Calculated properties

Task: estimate the r2SCAN result for Ca2Ga(CN2)2N [Cmc21, orthorhombic].
Answer: mean atomic volume 13.4 A^3/atom

When Mn3Si (Fm-3m) is measured, the band gap is 0 eV (metallic, no gap).
Task: estimate the OFR2 result for trimanganese silicide [Pm-3n, cubic].
Answer: calculated VBM–CBM gap 0.00 eV

Q: What does r2SCAN+rVV10 give for YHfSnN3 [P1, triclinic]?
A: The E_form is -1.38 eV atom⁻¹.

Task: estimate the r2SCAN result for Ba3FeWN5 [Pnma, orthorhombic].
Answer: calculated VBM–CBM gap 1.41 eV